Simulation summary

formula	symmetry	theory	remark	top zone-centre optical mode [cm-1]
Zr2B	#166	HSE	without LO-TO splitting	759
ordered MgGe0.5Si0.5N2	#82	PET-OMAD-S+D3(BJ) (machine-learned potential)	without LO-TO splitting	816